r2SCAN predicts that a neutral yttrium monovacancy (VY) in Y2LuAlO6 in R-3, No. 148 (simulation box of 30 atoms) has a mean outward shift of the defect site's first shell of neighbours of 0.262 Å and a largest shift of a host atom of 0.440 Å.